Computed values

LiAc2PdO6 (lithium actinium palladium oxide) (space group P2_1/c) by r²SCAN → volume 12.6 Å³/atom
Ca3Pa2MgAs6 (calcium protactinium magnesium arsenide) (space group C2/m) by r2SCAN+rVV10 → mean Bader basin volume (Ca) 14.1 Å³, mean Bader basin volume (Pa) 20.9 Å³, mean Bader basin volume (Mg) 6.9 Å³, mean Bader basin volume (As) 34.9 Å³